{"formula": "PbAs3", "sg": "R-3m", "xc": "DFT-PBEsol", "clean-limit coherence length [nm]": 4837, "λep⟨(ħω)²⟩ [meV²]": 74, "λL (clean limit) [nm]": 59, "Allen–Dynes logarithmic average frequency [meV]": 9.8}